Simulation summary

With HSE06, we obtain for PdAu4Ag3 (I4/mmm) a calculated E_gap of 0.00 eV.
With PBEsol, we obtain for Al6AsP5 (Cm) a calculated E_gap of 1.40 eV.
With EV93, we obtain for a Rh4Co(001) slab (C2/m) (slab thickness = 11.2 Å) a calculated E_gap of 0.00 eV.
With GW (G0W0 from HSE06), we obtain for MgZnC2N4 (P2/m) a calculated E_gap of 4.55 eV.
With PBEsol+DMFT, we obtain for a dititanium nitride(10-11) slab (P-31m) (slab thickness = 6.5 Å) a calculated E_gap of 0.00 eV.
Calculations on NbVIr6 (P-6m2) with r2SCAN+SOC yield a calculated E_gap of 0.00 eV.
With PBEsol+DMFT, we obtain for a (001)-oriented film of ScVSb (approximately 13 Å thick, indexed in the unit cell of the ordered structure) a calculated E_gap of 0.00 eV.
With HSE06, we obtain for a Sc6ZnTe2(10-10) slab (P-62m) (slab thickness = 13.3 Å) a calculated E_gap of 0.00 eV.
With PBEsol, we obtain for a TiIrZn2(110) slab (F-43m) (slab thickness = 8.6 Å) a calculated E_gap of 0.00 eV.
With LDA, we obtain for a (100) film of CaZn2GaAl (about 10 Å thick ({100} on the underlying tetragonal axes)) a calculated E_gap of 0.00 eV.
With HSE06, we obtain for a TiNb10(001) slab (C2/m) (slab thickness = 12.3 Å) a calculated E_gap of 0.00 eV.
Calculations on a (100) film of Ba6CaMg (about 10 Å thick ({110} on the underlying tetragonal axes)) with HSE06 yield a calculated E_gap of 0.00 eV.
Calculations on a SrPd2Sb(100) slab (Pnma) (slab thickness = 3.9 Å) with HSE06 yield a calculated E_gap of 0.00 eV.
Calculations on a (110)-oriented film of NiAlP (thickness ≈ 12 Å, indices referred to the ordered cell, Tl substituted for the outermost Al) with HSE06 yield a calculated E_gap of 0.00 eV.
With PBEsol+U, we obtain for the (100) surface of AmOCl (P4/nmm) (3.9 Å film) a calculated E_gap of 1.89 eV.
Calculations on an Y3Ru2Zn(110) slab (P4/mmm) (slab thickness = 9.6 Å) with HSE06 yield a calculated E_gap of 0.00 eV.